{"formula": "hydroxylated α-Al2O3(0001) surface with 15.3 bridging OH groups per nm²", "case": "Al atom (bonded to 4 Cl) of intact adsorbed Al2Cl6, coverage 0.73 × 10¹⁴ cm⁻²", "xc": "PBEsol ΔSCF on r²SCAN+rVV10 geometries", "remark": "not checked against measurements; partly dissociated, with a bond stretched by over 18%", "core-level Al 2p3/2 binding-energy shift (relative to Al bonded to 4 Cl in gaseous Al2Cl6) [eV]": -3.79}
{"formula": "clean Ru(0001) surface", "case": "Al atom (bonded to C and 2 Cl, and to 3 Ru of the surface) of intact adsorbed AlMeCl2, coverage 0.99 × 10¹⁴ cm⁻²", "xc": "PBEsol ΔSCF on r²SCAN+rVV10 geometries", "remark": "not checked against measurements; at best metastable, as a reacted form is lower", "core-level Al 2p3/2 binding-energy shift (relative to Al bonded to C and 2 Cl in gaseous AlMeCl2, after adding the adsorbate-free surface's work function) [eV]": -3.21}
{"formula": "bare, unpassivated (10-10) AlN", "case": "surface Al atom (bonded to 3 N, and to C of the adsorbate; 0.2 Å above the adsorbate-free surface's top heavy atom) beside reacted GaEt3 (split into C4H10Ga (on Al and N) and C2H5 (on Al)), coverage 1.08 × 10¹⁴ cm⁻²", "xc": "PBEsol ΔSCF on r²SCAN+rVV10 geometries", "remark": "its lab check passed, but had no case like this; other products may be lower", "core-level Al 2p3/2 binding-energy shift (relative to the substrate's own line) [eV]": -0.59}